Relaxed structures from a DFT study of a Si dangling bond (backed by three O) near the interface of SiO2 on the polar faces of 4H-SiC

They can include metastable forms and reference structures, such as a clean host or a free molecule. Learned potentials proposed many of the starting structures, and made any amorphous part.

A reaction's end (C91H9O63SSi120, net moment 1 μB), relaxed in r2SCAN:
284
Lattice="11.0972 0 0 -0.4268 11.089 0 -0.8096 0.6209 25.9901" pbc="T T T"
C 4.057 4.63 0.506
C 4.93 1.631 0.641
C 3.166 7.624 0.619
C 7.956 1.04 0.731
C 0.966 5.3 0.719
C 6.152 6.86 0.692
C 8.273 9.028 0.697
C 10.847 0.112 0.756
C 1.882 2.381 0.753
C 10.009 3.051 0.777
C 7.029 3.889 0.772
C 9.178 6.067 0.811
C 0.179 8.289 0.795
C 5.3 9.814 0.776
C 2.314 10.56 0.75
Si 3.623 2.894 1.23
Si 2.749 5.852 1.163
Si 6.593 2.174 1.343
Si 5.735 5.129 1.291
Si 7.848 7.321 1.345
Si 4.873 8.083 1.325
Si 1.892 8.818 1.335
Si 7.03 10.321 1.264
Si 1.456 0.661 1.372
Si 0.601 3.578 1.375
Si 8.734 4.317 1.384
Si -0.229 6.585 1.428
Si 9.98 9.5 1.37
Si 4.03 11.041 1.355
Si 9.63 1.365 1.488
C 2.748 5.843 3.119
C 6.592 2.152 3.23
C 3.618 2.897 3.158
C 5.726 5.112 3.191
C 7.872 7.32 3.228
C 4.875 8.072 3.21
C 1.903 8.806 3.225
C 7.031 10.312 3.186
C 4.032 11.036 3.235
C 1.466 0.669 3.253
C 9.6 1.389 3.323
C 0.616 3.609 3.255
C 8.733 4.357 3.257
C -0.223 6.572 3.282
C 9.998 9.522 3.253
Si 5.308 3.387 3.838
Si 2.338 4.126 3.815
Si 7.436 5.595 3.85
Si 4.446 6.342 3.818
Si 1.495 7.073 3.845
Si 6.589 8.572 3.831
Si 6.169 0.43 3.856
Si 3.183 1.178 3.852
Si 0.208 1.896 3.914
Si 8.296 2.633 3.885
Si 10.443 4.845 3.886
Si 9.579 7.805 3.882
Si 3.604 9.307 3.859
Si 0.617 10.027 3.874
Si 8.724 10.752 3.892
C 6.169 0.42 5.75
C 5.312 3.383 5.74
C 2.342 4.128 5.729
C 7.441 5.598 5.742
C 4.453 6.345 5.724
C 1.493 7.075 5.743
C 6.589 8.568 5.732
C 3.183 1.175 5.755
C 0.2 1.899 5.79
C 8.296 2.634 5.766
C 10.442 4.851 5.765
C 9.584 7.81 5.766
C 3.607 9.306 5.755
C 0.621 10.032 5.77
C 8.723 10.757 5.774
Si 1.481 0.671 6.4
Si 9.578 1.398 6.384
Si 6.585 2.14 6.376
Si 3.612 2.896 6.384
Si 0.639 3.631 6.379
Si 8.727 4.364 6.37
Si 5.729 5.114 6.359
Si 2.762 5.847 6.379
Si -0.217 6.581 6.369
Si 7.864 7.33 6.361
Si 4.884 8.069 6.369
Si 1.907 8.8 6.387
Si 10.01 9.534 6.396
Si 7.015 10.28 6.393
Si 4.036 11.029 6.388
C 8.732 4.364 8.248
C 5.727 5.117 8.244
C -0.211 6.587 8.246
C 7.863 7.338 8.238
C 1.48 0.676 8.291
C 9.578 1.397 8.257
C 6.582 2.133 8.26
C 3.614 2.892 8.284
C 0.645 3.634 8.258
C 2.76 5.847 8.279
C 4.887 8.069 8.265
C 1.908 8.802 8.278
C 10.012 9.541 8.281
C 7.015 10.286 8.285
C 4.036 11.027 8.286
Si 6.994 3.865 8.84
Si 9.164 6.12 8.829
Si 7.875 0.924 8.917
Si 4.883 1.659 8.94
Si 1.912 2.407 8.926
Si 10.04 3.113 8.852
Si 4.035 4.615 8.92
Si 1.054 5.352 8.912
Si 6.165 6.837 8.891
Si 3.19 7.571 8.919
Si 0.199 8.307 8.902
Si 8.297 9.052 8.904
Si 5.31 9.79 8.923
Si 2.332 10.529 8.916
Si -0.663 11.273 8.909
C 10.053 3.104 10.714
C 6.986 3.858 10.692
C 9.164 6.128 10.679
C 7.88 0.931 10.828
C 1.91 2.417 10.835
C 4.04 4.617 10.83
C 1.054 5.35 10.823
C 6.168 6.837 10.79
C 3.195 7.574 10.827
C 0.195 8.303 10.792
C 8.297 9.053 10.8
C 5.311 9.791 10.829
C 2.328 10.531 10.805
C -0.665 11.283 10.801
C 4.881 1.659 10.871
Si 8.734 4.363 11.11
Si 1.475 0.683 11.415
Si 5.773 5.101 11.399
Si -0.254 6.569 11.403
Si 7.884 7.308 11.396
Si 1.898 8.806 11.424
Si 10.016 9.551 11.4
Si 7.022 10.287 11.447
Si 9.589 1.434 11.457
Si 6.608 2.174 11.455
Si 3.603 2.91 11.51
Si 0.606 3.629 11.463
Si 2.766 5.851 11.465
Si 4.905 8.067 11.472
Si 4.023 11.005 11.482
C 8.742 4.349 12.834
C 1.481 0.686 13.273
C 5.818 5.091 13.282
C -0.28 6.542 13.305
C 7.904 7.281 13.293
C 1.88 8.804 13.298
C 10.019 9.568 13.269
C 7.023 10.29 13.338
C 9.588 1.463 13.436
C 6.623 2.188 13.386
C 0.567 3.634 13.417
C 2.785 5.867 13.375
C 4.924 8.063 13.419
C 4.021 10.988 13.403
C 3.586 2.932 13.481
Si 7.64 5.448 13.81
Si 8.359 2.889 13.89
Si 10.198 4.802 13.862
Si 4.556 6.307 13.939
Si 1.423 7.083 13.91
Si 9.601 7.824 13.851
Si 0.621 10.053 13.893
Si 8.733 10.789 13.935
Si 6.169 0.442 13.965
Si 3.168 1.155 13.972
Si 0.229 1.882 14.001
Si 5.356 3.423 13.979
Si 6.669 8.537 13.98
Si 3.558 9.224 14.037
Si 2.242 4.206 14.063
C 8.723 4.418 15.159
H 1.263 7.16 15.358
O 9.554 7.958 15.481
O 0.673 10.218 15.54
O 6.035 0.477 15.579
O 2.966 1.03 15.605
O 5.543 3.639 15.613
O 4.79 6.167 15.572
O 7.01 8.578 15.613
O 8.747 10.538 15.568
O 0.437 1.666 15.664
O 1.959 4.497 15.678
O 3.319 8.945 15.652
Si 8.513 9.026 16.139
Si 1.538 0.548 16.23
H 8.705 4.455 16.244
Si 5.172 4.916 16.541
Si 6.234 0.782 17.137
H 10.4 1.706 17.079
Si 2.388 5.124 17.123
O 2.473 6.741 17.116
Si 3.089 8.248 17.115
O 7.449 1.834 17.291
O 3.86 4.519 17.392
O 6.226 5.326 17.7
O 8.832 8.976 17.698
O 4.9 1.455 17.782
O 4.566 8.23 17.763
O 6.147 10.436 17.817
O 1.234 11.503 17.83
O 10.007 1.476 17.934
O 2.088 9.096 18.065
Si 8.62 2.147 18.363
O 1.491 4.582 18.362
O 8.789 3.767 18.481
Si 5.624 9.112 18.596
O 8.969 6.478 18.674
Si 8.433 7.995 18.916
Si 1.486 10.32 18.939
O 6.825 8.104 18.974
Si 4.542 2.226 19.167
O 2.973 2.59 19.272
Si 5.915 5.043 19.297
O 5.466 3.505 19.435
Si 8.757 5.066 19.452
O 8.145 1.452 19.75
Si 1.844 3.664 19.671
O 0.073 10.024 19.651
O 4.918 9.642 19.931
O 7.293 5.164 20.129
O 0.489 2.94 20.199
S 4.538 6.381 20.167
O 2.521 10.654 20.16
O 4.938 1.206 20.346
O 9.074 8.568 20.27
O 9.846 4.866 20.62
Si 4.069 10.779 20.668
Si -0.999 9.69 20.812
O 2.36 4.539 20.956
Si 8.642 1.15 21.255
Si -0.543 3.572 21.297
H 4.551 5.637 21.286
O 9.242 10.98 21.29
O 9.467 2.472 21.72
H 6.104 7.616 21.683
O 1.031 6.656 21.772
O -0.218 9.024 22.069
O 7.328 0.903 22.185
Si 1.591 5.197 22.221
O 4.511 10.637 22.22
O 0.342 4.178 22.537
Si 0.189 7.631 22.756
Si 5.61 11.501 23.059
O 9.951 6.806 23.204
O 2.496 5.47 23.537
O 5.208 1.553 23.818
O 1.144 7.912 24.041
O 8.814 4.466 24.098
O 4.13 3.699 24.225
O 9.756 2.036 24.311
O 5.057 5.993 24.299
O 3.933 8.192 24.262
O 6.679 8.242 24.29
O 2.378 10.119 24.327
O 8.706 10.377 24.329
O 6.158 10.648 24.304
O -0.006 11.246 24.325
O 2.616 1.591 24.363
Si 9.579 5.88 24.468
Si 3.669 5.165 24.618
Si 4.076 2.199 24.745
Si 5.314 7.514 24.812
Si 2.437 8.564 24.76
Si 7.315 9.669 24.835
Si 1.493 11.324 24.898
Si 9.627 11.63 24.881
Si 8.789 3.125 25.04
O 7.435 2.144 25.321
O -0.102 5.664 25.279
O 8.544 6.769 25.354
H 0.992 3.014 25.648
H 6.25 4.498 25.667
H -0.65 8.863 25.69
H 4.459 10.447 25.674

A reaction's end (C91H9O63SSi120, net moment 1 μB), relaxed in r2SCAN:
284
Lattice="11.0972 0 0 -0.4268 11.089 0 -0.8096 0.6209 25.9901" pbc="T T T"
C 4.058 4.627 0.51
C 4.929 1.628 0.644
C 3.167 7.622 0.624
C 7.955 1.038 0.731
C 0.967 5.298 0.723
C 6.155 6.861 0.704
C 8.273 9.022 0.699
C 10.846 0.109 0.755
C 1.882 2.379 0.754
C 10.009 3.048 0.777
C 7.029 3.886 0.775
C 9.179 6.064 0.813
C 0.18 8.286 0.797
C 5.299 9.812 0.778
C 2.313 10.558 0.752
Si 3.623 2.893 1.233
Si 2.75 5.848 1.165
Si 6.591 2.172 1.345
Si 5.735 5.125 1.294
Si 4.873 8.083 1.33
Si 1.892 8.816 1.337
Si 7.029 10.318 1.264
Si 1.455 0.659 1.373
Si 0.601 3.576 1.377
Si 8.734 4.314 1.386
Si -0.229 6.583 1.43
Si 7.851 7.318 1.352
Si 9.98 9.497 1.371
Si 4.029 11.039 1.357
Si 9.629 1.362 1.487
C 2.747 5.842 3.121
C 6.591 2.15 3.232
C 3.617 2.895 3.16
C 5.726 5.11 3.194
C 7.873 7.318 3.233
C 4.874 8.071 3.214
C 1.901 8.804 3.227
C 7.031 10.31 3.186
C 4.031 11.034 3.237
C 1.465 0.667 3.254
C 9.598 1.387 3.323
C 0.615 3.608 3.256
C 8.733 4.355 3.259
C -0.225 6.571 3.284
C 9.997 9.52 3.253
Si 5.306 3.385 3.839
Si 2.337 4.124 3.816
Si 4.445 6.34 3.82
Si 1.494 7.071 3.846
Si 6.588 8.57 3.833
Si 6.168 0.428 3.856
Si 3.181 1.177 3.852
Si 0.207 1.894 3.915
Si 8.295 2.631 3.885
Si 10.442 4.843 3.887
Si 7.435 5.593 3.852
Si 9.579 7.804 3.885
Si 3.603 9.306 3.861
Si 0.616 10.026 3.875
Si 8.723 10.75 3.893
C 5.31 3.382 5.741
C 2.34 4.127 5.73
C 7.44 5.597 5.744
C 4.451 6.344 5.725
C 1.491 7.075 5.744
C 6.587 8.567 5.733
C 6.167 0.418 5.75
C 3.181 1.174 5.756
C 0.198 1.899 5.79
C 8.295 2.633 5.767
C 10.441 4.851 5.766
C 9.583 7.809 5.768
C 3.604 9.305 5.756
C 0.619 10.031 5.771
C 8.722 10.756 5.775
Si 1.479 0.67 6.401
Si 9.577 1.397 6.384
Si 6.583 2.139 6.375
Si 3.61 2.894 6.383
Si 0.637 3.63 6.379
Si 8.726 4.363 6.371
Si 5.727 5.113 6.359
Si 2.76 5.846 6.38
Si -0.218 6.58 6.37
Si 7.863 7.329 6.362
Si 4.882 8.069 6.369
Si 1.905 8.8 6.387
Si 10.008 9.534 6.397
Si 7.013 10.28 6.393
Si 4.034 11.028 6.387
C 8.73 4.363 8.248
C 5.725 5.117 8.243
C -0.214 6.587 8.247
C 7.861 7.338 8.238
C 1.477 0.676 8.291
C 9.575 1.397 8.257
C 6.58 2.132 8.259
C 3.611 2.891 8.284
C 0.642 3.633 8.258
C 2.757 5.847 8.279
C 4.884 8.069 8.265
C 1.905 8.802 8.278
C 10.009 9.541 8.282
C 7.013 10.285 8.285
C 4.032 11.026 8.285
Si 6.991 3.865 8.838
Si 9.161 6.12 8.829
Si 7.873 0.923 8.916
Si 4.881 1.658 8.938
Si 1.908 2.407 8.925
Si 10.038 3.112 8.853
Si 4.032 4.614 8.918
Si 1.051 5.352 8.912
Si 6.162 6.837 8.889
Si 3.187 7.572 8.917
Si 0.196 8.307 8.903
Si 8.295 9.052 8.905
Si 5.307 9.79 8.922
Si 2.329 10.529 8.916
Si -0.666 11.272 8.91
C 10.049 3.103 10.715
C 6.984 3.858 10.689
C 9.161 6.128 10.678
C 7.877 0.931 10.827
C 1.905 2.417 10.832
C 4.036 4.617 10.826
C 1.05 5.351 10.823
C 6.164 6.838 10.787
C 3.191 7.576 10.824
C 0.192 8.304 10.795
C 8.293 9.054 10.802
C 5.308 9.793 10.827
C 2.324 10.532 10.805
C -0.669 11.283 10.803
C 4.878 1.659 10.867
Si 8.731 4.364 11.109
Si 1.47 0.684 11.416
Si 6.605 2.174 11.45
Si 5.77 5.101 11.394
Si -0.259 6.57 11.404
Si 7.88 7.308 11.394
Si 1.895 8.808 11.426
Si 10.012 9.552 11.404
Si 7.017 10.289 11.448
Si 9.585 1.434 11.458
Si 3.599 2.909 11.502
Si 0.602 3.63 11.463
Si 2.763 5.852 11.46
Si 4.9 8.069 11.467
Si 4.019 11.007 11.48
C 8.738 4.35 12.834
C 1.475 0.687 13.275
C 5.813 5.09 13.275
C -0.286 6.544 13.308
C 7.9 7.281 13.29
C 1.877 8.806 13.302
C 10.014 9.569 13.274
C 7.016 10.292 13.341
C 9.582 1.463 13.439
C 6.619 2.191 13.377
C 0.564 3.636 13.42
C 2.782 5.869 13.367
C 4.919 8.065 13.409
C 4.016 10.991 13.4
C 3.58 2.929 13.466
Si 7.635 5.449 13.807
Si 8.353 2.89 13.889
Si 10.194 4.803 13.863
Si 4.553 6.311 13.926
Si 1.42 7.083 13.908
Si 9.595 7.825 13.856
Si 0.617 10.055 13.897
Si 8.727 10.789 13.94
Si 6.161 0.449 13.963
Si 3.162 1.157 13.971
Si 0.224 1.884 14.004
Si 5.345 3.42 13.963
Si 6.662 8.535 13.972
Si 3.558 9.228 14.036
Si 2.247 4.205 14.052
C 8.715 4.417 15.159
H 1.261 7.157 15.356
O 9.54 7.96 15.487
O 0.672 10.225 15.544
O 6.009 0.521 15.573
O 2.96 1.042 15.606
O 5.498 3.626 15.599
O 4.798 6.179 15.557
O 6.994 8.564 15.605
O 8.73 10.534 15.574
O 0.429 1.671 15.667
O 2.002 4.494 15.672
O 3.341 8.962 15.657
Si 8.489 9.021 16.142
Si 1.533 0.557 16.235
H 8.694 4.457 16.245
Si 5.186 4.923 16.515
Si 6.247 0.759 17.137
H 10.386 1.746 17.093
Si 2.406 5.154 17.106
O 2.477 6.768 17.096
Si 3.09 8.273 17.12
O 7.436 1.839 17.303
O 3.888 4.588 17.419
O 6.295 5.289 17.631
O 8.786 8.961 17.706
O 6.225 10.383 17.714
O 1.652 0.426 17.836
O 4.543 8.254 17.817
O 4.916 1.353 17.866
O 9.997 1.521 17.95
O 2.061 9.107 18.048
O 1.492 4.625 18.333
Si 8.596 2.158 18.385
O 8.727 3.777 18.54
Si 5.644 9.14 18.582
O 8.955 6.483 18.7
Si 8.407 7.994 18.938
Si 1.484 10.326 18.94
O 6.792 8.09 19.038
Si 4.53 2.226 19.187
O 2.966 2.628 19.213
Si 5.899 5.035 19.218
O 5.488 3.491 19.381
Si 8.704 5.086 19.494
Si 1.854 3.71 19.638
H 4.832 5.956 19.687
O 0.073 10.032 19.661
O 8.133 1.434 19.762
O 5.024 9.844 19.87
O 7.218 5.25 20.128
O 0.491 3.004 20.163
O 2.536 10.639 20.152
O 9.062 8.581 20.279
O 4.838 1.299 20.465
O 9.784 4.879 20.669
Si 4.068 10.826 20.683
Si -0.997 9.691 20.822
O 2.412 4.608 20.893
Si 8.65 1.151 21.266
Si -0.536 3.594 21.288
S 4.168 7.182 21.287
O 9.246 10.979 21.307
H 5.467 7.495 21.429
O 9.497 2.467 21.707
O 1.039 6.661 21.769
O -0.218 9.018 22.074
O 7.338 0.913 22.203
Si 1.641 5.21 22.197
O 4.536 10.611 22.223
O 0.391 4.181 22.499
Si 0.196 7.625 22.759
Si 5.617 11.498 23.067
O 9.956 6.803 23.206
O 2.476 5.444 23.564
O 5.2 1.536 23.825
O 1.15 7.907 24.044
O 8.823 4.461 24.095
O 4.147 3.695 24.232
O 9.75 2.028 24.308
O 5.064 5.989 24.332
O 3.941 8.2 24.281
O 6.674 8.237 24.275
O 2.378 10.119 24.328
O 8.711 10.365 24.331
O 6.166 10.646 24.312
O -0.005 11.244 24.325
O 2.612 1.593 24.367
Si 9.581 5.878 24.471
Si 3.673 5.159 24.618
Si 4.075 2.197 24.749
Si 5.317 7.51 24.83
Si 2.439 8.565 24.766
Si 7.319 9.66 24.837
Si 1.493 11.324 24.899
Si 9.626 11.625 24.881
Si 8.788 3.121 25.04
O 7.432 2.144 25.321
O -0.103 5.664 25.284
O 8.539 6.764 25.354
H 0.993 3.013 25.649
H 6.249 4.495 25.671
H -0.65 8.86 25.691
H 4.456 10.444 25.676

A reaction's end (C91H9O63SSi120, net moment 1 μB), relaxed in r2SCAN:
284
Lattice="11.0972 0 0 -0.4268 11.089 0 -0.8096 0.6209 25.9901" pbc="T T T"
C 4.057 4.63 0.498
C 4.929 1.629 0.641
C 3.166 7.624 0.618
C 7.955 1.039 0.729
C 0.966 5.3 0.719
C 6.153 6.861 0.693
C 8.271 9.025 0.693
C 2.313 10.559 0.75
C 10.846 0.11 0.754
C 1.881 2.38 0.752
C 10.008 3.049 0.776
C 7.028 3.888 0.771
C 9.179 6.066 0.808
C 0.179 8.287 0.795
C 5.299 9.814 0.775
Si 3.622 2.895 1.227
Si 2.75 5.85 1.161
Si 6.591 2.173 1.342
Si 5.733 5.127 1.286
Si 7.848 7.319 1.345
Si 4.873 8.083 1.325
Si 1.892 8.817 1.334
Si 7.029 10.319 1.262
Si 1.455 0.66 1.371
Si 0.601 3.577 1.375
Si 8.733 4.316 1.383
Si -0.229 6.584 1.428
Si 9.979 9.498 1.369
Si 4.029 11.04 1.355
Si 9.628 1.363 1.486
C 2.747 5.843 3.118
C 6.591 2.151 3.23
C 3.617 2.897 3.156
C 5.725 5.111 3.188
C 7.872 7.319 3.228
C 4.874 8.072 3.21
C 1.902 8.805 3.224
C 7.03 10.311 3.184
C 4.031 11.035 3.235
C 1.465 0.668 3.253
C 9.598 1.388 3.322
C 0.615 3.609 3.255
C 8.732 4.356 3.256
C -0.225 6.572 3.282
C 9.996 9.521 3.251
Si 5.306 3.387 3.837
Si 2.337 4.125 3.814
Si 7.434 5.594 3.849
Si 4.445 6.341 3.817
Si 1.494 7.072 3.845
Si 6.588 8.571 3.831
Si 6.168 0.429 3.855
Si 3.181 1.178 3.851
Si 0.206 1.895 3.914
Si 8.295 2.633 3.884
Si 10.442 4.844 3.886
Si 9.578 7.804 3.882
Si 3.603 9.306 3.859
Si 0.616 10.026 3.873
Si 8.723 10.751 3.892
C 6.167 0.419 5.75
C 5.31 3.383 5.74
C 2.341 4.127 5.729
C 7.439 5.597 5.742
C 4.451 6.345 5.724
C 1.491 7.075 5.742
C 6.587 8.567 5.732
C 3.182 1.175 5.755
C 0.198 1.899 5.79
C 8.294 2.634 5.766
C 10.44 4.851 5.766
C 9.582 7.809 5.766
C 3.605 9.306 5.755
C 0.619 10.031 5.769
C 8.721 10.757 5.774
Si 1.479 0.671 6.4
Si 9.576 1.398 6.384
Si 6.583 2.14 6.376
Si 3.61 2.895 6.384
Si 0.637 3.631 6.379
Si 8.725 4.363 6.371
Si 5.727 5.113 6.359
Si 2.76 5.846 6.38
Si -0.219 6.58 6.369
Si 7.862 7.33 6.361
Si 4.882 8.069 6.369
Si 1.905 8.8 6.386
Si 10.008 9.534 6.396
Si 7.013 10.28 6.393
Si 4.035 11.028 6.388
C 8.729 4.363 8.249
C 5.725 5.117 8.245
C -0.214 6.587 8.246
C 7.86 7.338 8.238
C 1.478 0.676 8.291
C 9.575 1.397 8.258
C 6.58 2.133 8.261
C 3.612 2.892 8.285
C 0.643 3.633 8.259
C 2.758 5.847 8.28
C 4.885 8.069 8.266
C 1.906 8.802 8.278
C 10.009 9.541 8.281
C 7.012 10.286 8.286
C 4.033 11.027 8.286
Si 6.991 3.865 8.842
Si 9.161 6.12 8.83
Si 7.872 0.924 8.918
Si 4.881 1.658 8.942
Si 1.909 2.407 8.927
Si 10.037 3.113 8.853
Si 4.033 4.614 8.922
Si 1.052 5.352 8.913
Si 6.162 6.837 8.893
Si 3.188 7.571 8.919
Si 0.196 8.307 8.902
Si 8.295 9.052 8.905
Si 5.307 9.789 8.924
Si 2.33 10.529 8.916
Si -0.665 11.273 8.909
C 10.05 3.104 10.715
C 6.983 3.858 10.695
C 9.161 6.128 10.68
C 7.876 0.931 10.831
C 1.908 2.418 10.836
C 4.038 4.617 10.833
C 1.052 5.351 10.825
C 6.165 6.837 10.792
C 3.192 7.575 10.827
C 0.191 8.303 10.792
C 8.294 9.053 10.801
C 5.308 9.79 10.83
C 2.325 10.531 10.805
C -0.669 11.283 10.801
C 4.879 1.659 10.873
Si 8.731 4.363 11.112
Si 1.472 0.683 11.415
Si 5.77 5.101 11.405
Si -0.258 6.569 11.403
Si 7.881 7.308 11.397
Si 1.894 8.806 11.422
Si 10.012 9.551 11.4
Si 7.018 10.288 11.448
Si 9.586 1.435 11.458
Si 6.604 2.174 11.461
Si 3.602 2.91 11.512
Si 0.603 3.63 11.463
Si 2.764 5.852 11.467
Si 4.901 8.066 11.474
Si 4.02 11.005 11.483
C 8.738 4.349 12.836
C 1.477 0.686 13.273
C 5.815 5.091 13.291
C -0.284 6.542 13.306
C 7.901 7.281 13.296
C 1.874 8.804 13.294
C 10.015 9.568 13.269
C 7.019 10.29 13.339
C 9.585 1.463 13.437
C 6.618 2.19 13.397
C 0.564 3.634 13.416
C 2.784 5.868 13.377
C 4.92 8.062 13.422
C 4.017 10.988 13.404
C 3.585 2.932 13.484
Si 7.637 5.449 13.814
Si 8.356 2.889 13.894
Si 10.196 4.803 13.863
Si 1.42 7.083 13.909
Si 9.598 7.825 13.854
Si 0.616 10.053 13.891
Si 8.73 10.79 13.935
Si 6.165 0.439 13.969
Si 3.164 1.155 13.973
Si 0.226 1.883 14
Si 5.351 3.427 13.995
Si 4.554 6.307 13.952
Si 6.664 8.538 13.98
Si 3.551 9.224 14.034
Si 2.242 4.205 14.058
C 8.722 4.418 15.161
H 1.256 7.161 15.356
O 9.549 7.96 15.485
O 0.665 10.218 15.539
O 6.035 0.458 15.584
O 2.961 1.027 15.605
O 5.527 3.65 15.632
O 4.788 6.169 15.587
O 7.002 8.58 15.614
O 3.298 8.943 15.644
O 8.742 10.539 15.569
O 0.434 1.668 15.663
O 1.966 4.494 15.671
Si 8.505 9.028 16.138
Si 1.532 0.548 16.229
H 8.705 4.456 16.247
Si 5.166 4.925 16.574
Si 6.224 0.783 17.14
H 10.392 1.711 17.071
Si 2.374 5.127 17.117
O 2.456 6.745 17.117
Si 3.083 8.248 17.11
O 7.439 1.833 17.292
O 3.845 4.539 17.422
O 4.57 8.243 17.727
O 8.803 8.979 17.702
O 4.886 1.462 17.767
O 6.202 5.319 17.753
O 6.132 10.448 17.849
O 1.224 11.501 17.829
O 10 1.48 17.926
O 2.092 9.103 18.065
O 1.461 4.559 18.332
Si 8.613 2.148 18.36
O 8.773 3.768 18.479
Si 5.603 9.109 18.594
O 8.939 6.48 18.669
Si 8.418 7.998 18.921
Si 1.475 10.319 18.939
O 6.807 8.111 19.011
Si 4.519 2.213 19.159
H 0.457 7.141 19.159
O 2.946 2.564 19.257
O 5.42 3.5 19.45
Si 5.883 5.035 19.363
Si 8.742 5.065 19.45
Si 1.819 3.646 19.642
O 0.057 10.025 19.644
O 8.146 1.453 19.75
O 4.881 9.595 19.942
O 7.289 5.165 20.148
O 0.471 2.926 20.185
O 2.502 10.648 20.17
O 4.932 1.178 20.321
O 9.058 8.57 20.276
S 4.547 6.284 20.415
O 9.845 4.869 20.607
H 5.541 7.155 20.637
Si 4.053 10.762 20.667
Si 10.092 9.689 20.814
O 2.352 4.556 20.892
Si 8.642 1.155 21.256
Si -0.544 3.576 21.289
O 9.239 10.982 21.294
O 9.464 2.479 21.722
O 1.043 6.662 21.765
O -0.221 9.019 22.065
O 7.325 0.904 22.182
Si 1.615 5.2 22.189
O 4.514 10.63 22.216
O 0.364 4.181 22.509
Si 0.195 7.627 22.752
Si 5.608 11.5 23.057
O 9.956 6.801 23.199
O 2.503 5.457 23.518
O 5.201 1.544 23.818
O 1.146 7.91 24.039
O 8.819 4.465 24.096
O 4.142 3.695 24.229
O 9.754 2.033 24.31
O 5.065 5.994 24.304
O 3.934 8.191 24.261
O 6.673 8.242 24.27
O 2.378 10.12 24.326
O 8.706 10.374 24.326
O 6.159 10.647 24.301
O -0.006 11.243 24.324
O 2.613 1.592 24.364
Si 9.582 5.879 24.467
Si 3.675 5.164 24.601
Si 4.074 2.198 24.746
Si 5.314 7.513 24.814
Si 2.438 8.564 24.759
Si 7.314 9.665 24.83
Si 1.493 11.324 24.897
Si 9.626 11.627 24.88
Si 8.789 3.124 25.039
O 7.434 2.144 25.319
O -0.101 5.665 25.279
O 8.543 6.769 25.35
H 0.99 3.013 25.647
H 6.249 4.496 25.666
H -0.65 8.861 25.689
H 4.456 10.446 25.673
